PBE gives Ge2STe in Pm (+0.8% biaxial strain in the (100) plane) an average electron effective mass of 0.27 m_e.

PBE+U gives BaAl2ZrO6 in R32 an average electron effective mass of 0.97 m_e.

PBE predicts that YScIn₂N₄ in Fmmm, No. 69 has an average electron effective mass of 0.19 m_e.

WC predicts that 6H-silicon carbide in P6₃mc, No. 186 (+4.5% biaxial strain in the (0001) plane) has an average electron effective mass of 0.39 m_e. In experiments on unstrained SiC (6H, P63mc), the electron mass is 0.69 m_e.

PBE predicts that ordered AlP₀.₅As₀.₅ in P4̄m2, No. 115 (on the lattice of Ga2PAs) has an average electron effective mass of 0.30 m_e.

LDA gives ScBi₂SbTe₆ in R3m, No. 160 (remark: doubtful) an average electron effective mass of 0.33 m_e.

LDA gives alpha-silicon nitride (+1% biaxial strain in the (11-20) plane) an average electron effective mass of 0.72 m_e. Measurements on Si3N4 (amorphous) find an electron mass of 0.5 m_e (film, approximate value).

LDA predicts that potassium aluminum molybdate in P3̄m1, No. 164 (+2.4% biaxial strain in the (0001) plane, other dimensions held) (remark: doubtful) has an average electron effective mass of 3.18 m_e.

PBEsol gives Ta2O5 in Pmm2 (+3% uniaxial strain along [010], other dimensions held) an average electron effective mass of 0.54 m_e.

PBEsol gives Mg2SnTiO6 in Pmm2 an average electron effective mass of 0.46 m_e.

PBE predicts that CdZn5S6 in P3m1 (+2% biaxial strain in the (0001) plane) has an average electron effective mass of 0.16 m_e.

PBEsol gives Sr2AlNbO6 in P4/mmm (remark: doubtful) an average electron effective mass of 0.40 m_e.

AM05 predicts that nordenskiöldine (CaB₂SnO₆) (at 16 GPa) has an average electron effective mass of 0.80 m_e.

PBEsol predicts that ordered Rb₀.₅K₀.₅H₂N in Pm, No. 6 (-0.75% uniaxial strain along [100]) has an average electron effective mass of 0.40 m_e.

PBEsol gives NaCrSe₂ in R3̄m, No. 166 an average electron effective mass of 0.37 m_e.

r2SCAN predicts that Zn₆Se₅Te in P3m1, No. 156 has an average electron effective mass of 0.13 m_e.

PBEsol gives ordered Ba₀.₅Ca₀.₅TiO₃ in P4/mmm, No. 123 (+1% uniaxial strain along [110], other dimensions held) an average electron effective mass of 0.56 m_e.

RPBE gives ordered MgS₀.₄Se₀.₄Te₀.₂ in R3m, No. 160 an average electron effective mass of 0.22 m_e.

PBEsol gives CdS in Cmc21 an average electron effective mass of 0.12 m_e. In experiments on CdS (phase not stated), the electron mass is 0.21 m_e (averaged effective mass).

PBE gives ordered Mg₀.₂₅Zn₀.₇₅Sn₀.₅Si₀.₅N₂ in C2, No. 5 (-1.2% uniaxial strain along [100]) an average electron effective mass of 0.19 m_e.

SCAN predicts that HfZrO4 in P-4m2 has an average electron effective mass of 0.91 m_e.

PBE gives ordered In₀.₃₇₅Ga₀.₃₇₅Al₀.₂₅P in P3m1, No. 156 an average electron effective mass of 0.12 m_e.

LDA gives Rb₂SrPbBr₆ in P2₁/c, No. 14 (-2.4% uniaxial strain along [100]) an average electron effective mass of 0.36 m_e.

PBE+D3(BJ) gives ordered In₀.₁₂₅Ga₀.₈₇₅Te in P3m1, No. 156 (remark: doubtful: the gap is so narrow that the bands may be inverted) an average electron effective mass of 0.32 m_e.